crystal	space group	functional	result
Sc6TeO12	R-3	HSE06	calculated band gap 5.41 eV
BaO6PbTe	P312	r2SCAN	volume 16.6 Å³ per atom
K2AgAuO4	Amm2	r2SCAN	density 4.92 g/cm³; energy above competing phases 8 meV/atom; cohesive energy 3.26 eV/atom
CeNi5	P6/mmm	r2SCAN	bulk modulus 162 GPa
BaK2Pt2Te4	Immm	HSE06	calculated band gap 0.65 eV
C4Cl8N2	P-1	r2SCAN+D4	formation energy -0.07 eV per atom
AgRbTe3Th	Cmcm	PBE	net magnetic moment 0.00 μB per atom
CsGaB2O5	C2	r2SCAN+rVV10	volume 15.7 Å³ per atom
Cl4MnNa2	Fd-3m	PBE	calculated band gap 2.98 eV
cesium fluorosilicate	Fm-3m	HSE06	calculated least direct gap 9.54 eV
Ru2ScSi2	Pbcm	r2SCAN	formation energy -0.86 eV per atom
GeSeTe	I212121	r2SCAN	volume 32.2 Å³ per atom
Be4Se3Te	Pmn21	HSEsol	formation energy -0.82 eV per atom
NaBa2IO6	Fm-3m	PBE	calculated band gap 2.27 eV
As3Mn2O12Pr	P2	r2SCAN	density 5.42 g/cm³; energy above competing phases 41 meV/atom
GeO6TaY	P312	PBE	density 6.48 g/cm³; energy above competing phases 48 meV/atom; cohesive energy 6.52 eV/atom